{"formula": "bare Ru(0001)", "case": "reaction Ta(NMe2)5 → C10H29N5Ta* + H* (by C-H scission; Ta(NMe2)5 = pentakis(dimethylamido)tantalum) at a full inhibitor layer of acetic acid (bound by AcOH → C2H3O2* + ½ H2; 7.6 per nm²), 1.57 nm² cell", "xc": "r2SCAN+rVV10", "remark": "not checked against measurements; from a constrained structure, not a true saddle; the inhibitors move aside, over an unknown barrier", "transition-state energy relative to the separated reactants [eV]": 4.13, "transition-state energy relative to the adsorbed state [eV]": 4.75, "ΔETS = ETS(with inhibitor) − ETS(without inhibitor), best site on each surface [eV]": 6.27}
{"formula": "a-Al₂O₃ with an OH site density of 7.2 sites/nm²", "case": "reaction O-H* + Hf(NMe2)4 → O-Hf(NMe2)3* + HNMe2 (Hf(NMe2)4 = tetrakis(dimethylamido)hafnium) at a full inhibitor layer of bis(dimethylamino)dimethylsilane (bound by SiMe2(NMe2)2 + H* → SiC4H12N* + C2H7N; 1.8 per nm²), less one molecule per cell,, lateral cell area: 1.11 nm²", "xc": "HSE06-D3(BJ)//r2SCAN+rVV10", "remark": "not checked against measurements; one patch of a glass that a learned potential made; the slab has a lower form", "transition-state energy relative to the separated reactants [eV]": -1.57}
{"formula": "NH₂/NH-terminated amorphous Si₃N₄ (4.3 NH₂/nm², 4.3 NH/nm²)", "case": "reaction N-H* + HfCl4 → N-HfCl3* + HCl at a full inhibitor layer of benzoic acid (bound by PhCOOH + NH2* → C7H5O2* + NH3; 4.3 per nm²), lateral cell area: 1.16 nm²", "xc": "r2SCAN+rVV10", "remark": "not checked against measurements; from a constrained structure, not a true saddle; its edge-sharing tetrahedra may be unusually reactive; one patch of a glass that a learned potential made; the slab has a lower form", "transition-state energy relative to the separated reactants [eV]": 2.72, "transition-state energy relative to the adsorbed state [eV]": 3.12, "ΔETS = ETS(with inhibitor) − ETS(without inhibitor), best site on each surface [eV]": 4.01}
{"formula": "amorphous MoO3 with 4.1 OH per nm² (a model of molybdenum's native oxide)", "case": "reaction O-H* + Hf(MeCp)2Me(OMe) → O-Hf(MeCp)2(OMe)* + CH4 (Hf(MeCp)2Me(OMe) = methoxo(methyl)bis(methylcyclopentadienyl)hafnium), 1.46 nm² cell", "xc": "optB88-vdW//r2SCAN+rVV10", "remark": "r2SCAN+rVV10 missed its lab check on barriers; from a constrained structure, not a true saddle; one patch of a glass that a learned potential made", "transition-state energy relative to the separated reactants [eV]": -0.57}
{"formula": "a-SiO₂ with an OH site density of 4.1 sites/nm²", "case": "reaction O-[C4H12NSi]* + HfCpCl3 → O-Hf(C5H5)Cl2* + [C4H12NSi]Cl (HfCpCl3 = trichloro(cyclopentadienyl)hafnium) at a full inhibitor layer of bis(dimethylamino)dimethylsilane (bound by SiMe2(NMe2)2 + H* → SiC4H12N* + C2H7N; 2.1 per nm²), less one molecule per cell,, lateral cell area: 1.45 nm²", "xc": "HSE06-D3(BJ)//r2SCAN+rVV10", "remark": "not checked against measurements; one patch of a glass that a learned potential made; the reference layer relaxed to a lower form; the slab has a lower form", "transition-state energy relative to the separated reactants [eV]": 1.05, "transition-state energy relative to the adsorbed state [eV]": 1.90, "ΔE_rxn (separated reactants → adsorbed products) [eV]": -0.03, "reaction energy between isolated reactants and isolated products [eV]": 0.20}
{"formula": "bare W(110) surface", "case": "reaction Si2Cl6 → Si2Cl5* + Cl* at a full inhibitor layer of (dimethylamino)trimethylsilane (bound by SiMe3(NMe2) → SiC5H14N* + ½ H2; 2.0 per nm²), lateral cell area: 1.48 nm²", "xc": "optB88-vdW//r2SCAN+rVV10", "remark": "not checked against measurements; from a constrained structure, not a true saddle; the inhibitors move aside, over an unknown barrier; the top may be a constrained point on the way into the layer", "transition-state energy relative to the separated reactants [eV]": 0.77, "ΔETS = ETS(with inhibitor) − ETS(without inhibitor), best site on each surface [eV]": 1.27}
{"formula": "a-HfO₂ with an OH site density of 6.7 sites/nm²", "case": "reaction [C4H4N]* + Hf(NMe2)4 → NMe2* + [C4H4N]Hf(NMe2)3 (Hf(NMe2)4 = tetrakis(dimethylamido)hafnium) at a full inhibitor layer of pyrrole (bound by pyrrole + OH* → C4H4N* + H2O; 3.3 per nm²), less one molecule per cell,, lateral cell area: 1.19 nm²", "xc": "optB88-vdW//r2SCAN+rVV10", "remark": "not checked against measurements; from a constrained structure, not a true saddle; one patch of a glass that a learned potential made; the products lie above the transition state", "transition-state energy relative to the separated reactants [eV]": -0.70}
{"formula": "organosilicate glass (SiCOH) with CH2 as a quarter of its bridges (modelled as Si32C16O48H32)", "case": "reaction Si-C + HF → Si-F + H-C of one molecule with one Si-C bond, at one 1.86 Å bond picked as typical, with the attacked Si bonded to 2 O and 2 C, and the leaving C to 2 H and 2 Si at angles of 108°, 110° and 118° to the bond", "xc": "r2SCAN+rVV10", "remark": "barely checked against measurements; the glass is a bond-switching model; probably about 0.2 eV too low, to judge by coupled cluster on molecules", "relative TS energy ΔETS (w.r.t. the gas-phase reactant and guest-free glass) [eV]": 1.49, "ETS − E(lowest state of the molecule beside the bond) [eV]": 2.04}
{"formula": "bare (100) face of TiN", "case": "reaction RuCp2 → C10H9Ru* + H* (by C-H scission, on the surface's metal atoms; RuCp2 = bis(cyclopentadienyl)ruthenium) at a full inhibitor layer of 3-hexyne (bound by hexyne → C6H9* + ½ H2; 2.8 per nm²), less one molecule per cell,, lateral cell area: 1.78 nm²", "xc": "rev-vdW-DF2//r2SCAN+rVV10", "remark": "not checked against measurements", "transition-state energy relative to the separated reactants [eV]": 1.00, "transition-state energy relative to the adsorbed state [eV]": 1.78, "ΔETS = ETS(with inhibitor) − ETS(without inhibitor), best site on each surface [eV]": 0.17, "ΔE_rxn (separated reactants → adsorbed products) [eV]": 0.42}
{"formula": "carbon-doped oxide (SiCOH) with one CH3 for every three Si (amorphous Si₃₀C₁₀O₅₅H₃₀ model)", "case": "reaction Si-O + NH3 → Si-NH2 + H-O of one molecule with one Si-O bond, average of 3 typical bonds", "xc": "r2SCAN+rVV10", "remark": "barely checked against measurements; the glass is a bond-switching model; probably about 0.2 eV too low, to judge by coupled cluster on molecules", "relative TS energy ΔETS (w.r.t. the gas-phase reactant and guest-free glass) [eV]": 1.66, "ETS − E(lowest state of the molecule beside the bond) [eV]": 1.48}
{"formula": "bare Cu(111) surface", "case": "reaction [C4H9S]* + Ta(NMe2)5 → NMe2* + [C4H9S]Ta(NMe2)4 (Ta(NMe2)5 = pentakis(dimethylamido)tantalum) at a full inhibitor layer of butanethiol (bound by BuSH → C4H9S* + ½ H2; 6.1 per nm²), less one molecule per cell,, lateral cell area: 1.48 nm²", "xc": "optB88-vdW//r2SCAN+rVV10", "remark": "not checked against measurements; a surface atom is drawn up, over an unknown barrier; an inhibitor lifts off the surface, over an unknown barrier; includes a rearrangement of the surface; the top may be a constrained point on the way into the layer", "transition-state energy relative to the separated reactants [eV]": 1.56}
{"formula": "bare Mo(110)", "case": "reaction Hf(NMe2)4 → C8H23HfN4* + H* (by C-H scission; Hf(NMe2)4 = tetrakis(dimethylamido)hafnium) at a full inhibitor layer of butanal (bound by butanal → C4H7O* + ½ H2; 5.9 per nm²), 1.54 nm² cell", "xc": "r2SCAN+rVV10", "remark": "not checked against measurements; a higher saddle may lie on the way", "transition-state energy relative to the separated reactants [eV]": 2.41, "transition-state energy relative to the adsorbed state [eV]": 3.02, "ΔETS = ETS(with inhibitor) − ETS(without inhibitor), best site on each surface [eV]": 5.66}